Calculations on CaNiIn4 (space group No. 51) with r²SCAN yield a theoretical Eg of 0.00 eV.
With DD-r²SCANH with spin-orbit coupling, we obtain for K2CuNbSe4 (space group No. 70) a theoretical Eg of 3.10 eV.